Computed values

DFT-PBEsol predicts that a Sb_Bi center in Ba₅Bi₂P [P1̄, no. 2] (1 in 8) has a N(E) within ~0.4 eV of EF of 0.618 states/eV per atom.
DFT-HSE06 gives a (101̄0)-oriented surface of WCoGe [P6̄2m, no. 189] (5.2 Å film) (remark: doubtful) a work function Φ of 4.5 eV.
DFT-PBEsol gives a (100)-oriented surface of Rb₂TiCl₄Br₂ [I4/mmm, no. 139] (7.1 Å film) a VBM depth below vacuum of 6.8 eV.
DFT-PBEsol predicts that a (001) thin film of Hf₂Sn (about 14 Å thick, with Zr for the outermost Hf) has a N(E) within ~0.2 eV of EF of 1.473 states/eV per atom.
SCAN+rVV10 predicts that an In_Pt⁰ center in Mg₃RhPt₂In₃ [P31m, no. 157] (54-atom cell, from the pure elements) (remark: doubtful: it includes the strain energy of another functional's geometry) has an E_form of 1.2 eV.
HSE06+D3(BJ) predicts that Hf₂Ta₂TeSe [Imma, no. 74] has an enthalpy of formation of -0.7 eV/atom.
DFT-r2SCAN predicts that a (110)-oriented surface of CaAg₂In [Fm3̄m, no. 225] (4.9 Å film) has a computed band gap Eg of 0.0 eV.
DFT (LDA) gives a neutral Ca vacancy (site 1 of 2) in Ca2ZrSnN4 [P2/m] (32-atom cell) (remark: doubtful: the moment doesn't fit the electron count, so bands are partly filled on this k-mesh) a computed largest spacing between adjacent energy levels near the Fermi level of 1.225 eV and a computed electronic gap between occupied and empty levels of 0.000 eV.